formula & symmetry & case & theory & remark & result \\
\hline
Mg3Zn2In & P4/mmm & (110) surface, 4.6 Å film & LDA (VWN) & doubtful: it includes the strain energy of another functional's geometry & surface energy σ 0.82 J m⁻² \\
NbNiCuAl & F-43m & - & optB86b-vdW & doubtful: it includes the strain energy of another functional's geometry & E$_{f}$ -0.27 eV per atom \\
Br2 Cl4 Rb2 Zr1 (101) surface & I4/m, No. 87 & slab thickness = 6.0 Å & LDA & doubtful: it includes the strain energy of another functional's geometry & surface energy σ 0.15 J m⁻² \\
Co3 Ge1 Ni1 Si1 (100) surface & Pmn2$_{1}$, No. 31 & slab thickness = 5.5 Å & PBEsol & - & surface energy σ 2.39 J m⁻² \\
LiInSi$_{2}$O$_{6}$ pyroxene & - & gallium substituting for silicon, 1/8 substitution & PBEsol & doubtful & substitution energy E$_{sub}$ 5.59 eV \\
Mo1 Nb1 Si1 (10$\bar{1}$0) surface & P$\bar{6}$2m, No. 189 & slab thickness = 6.0 Å & r2SCAN & - & work function φ 4.41 eV \\
CaAgGe2 & Pnma & - & HSE06 & - & computed bandgap 0.00 eV \\
TaWSi & Pnma & Mo substituting for Ta, 1 in 8 & WC & - & mean density of states in a window of roughly ±0.4 eV centred on E$_{F}$ 0.603 states/eV per atom \\
Ag1 Al1 Cd2 Se4 (100) surface & I$\bar{4}$2m, No. 121 & slab thickness = 9.0 Å & HSE06 & - & IP 6.43 eV \\
ordered Ge$_{1.5}$Si$_{1.5}$N$_{4}$ & P$\bar{6}$, No. 174 & lead substituting for germanium, 1/6 substitution & TASK & - & computed widest band gap in the vicinity of the Fermi level 3.159 eV; computed E$_{LUMO}$ − E$_{HOMO}$ 3.159 eV \\
Co1 Pd1 Sb2 & P$\bar{3}$m1, No. 164 & - & HSE06 & - & mean density of states in a window of roughly ±0.4 eV centred on E$_{F}$ 0.434 states/eV per atom \\
Br1 Cl1 H1 Na1 (010) surface & Cm, No. 8 & slab thickness = 4.4 Å & PET-OMAD-S (machine-learned potential) & - & surface energy σ 0.10 J m⁻² \\
Co1 Ir2 Ni1 & I$\bar{4}$m2, No. 119 & - & r2SCAN & - & mean density of states in a window of roughly ±0.2 eV centred on E$_{F}$ 1.140 states/eV per atom; average v$_{F}$ 3.415 10⁵ m/s; G$_{H}$ 168.7 GPa; Young's modulus (Voigt–Reuss–Hill average) 430.3 GPa; C11 456.9 GPa; C12 253.1 GPa \\
pseudobrookite MgTi$_{2}$O$_{5}$ & - & silver substituting for magnesium, 1/6 substitution & RS-DDH & - & computed E$_{LUMO}$ − E$_{HOMO}$ 2.614 eV; net μ$_{spin}$ per cell 1 Bohr magnetons; maximum spin magnetic moment on a single atom 0.532 Bohr magnetons \\
Rh4 Sc1 Zn1 Zr2 & R$\bar{3}$m, No. 166 & - & PET-MAD-S 1.6 (machine-learned potential) & - & minimum optical phonon frequency ω$_{min}$ at the Γ point (imaginary modes negative) 71.98 cm^-1 \\
Hf2 S2 Se1 Te1 & - & sheet & r2SCAN & - & computed bandgap 0.79 eV \\